Calculated properties

[GGA-PBEsol] Co2Pt5Ni3 in C2/m: volume = 12.9 Å³ per atom